{"compound": "corundum (Al2O3)", "system": "magnesium substitutional on aluminum next to a silicon substitutional on aluminum, charge +1, spin 1/2, about C1 symmetry, nucleus: Al with 6 O at 1.85 to 1.95 Å, 1.94 Å from the atom with the most spin", "method": "HSE06", "remark": "the isotropic part lacks core polarization", "²⁷Al isotropic hyperfine coupling constant [MHz]": -14.9, "²⁷Al anisotropic hyperfine constant b (A∥ = a + 2b) [MHz]": 0.96}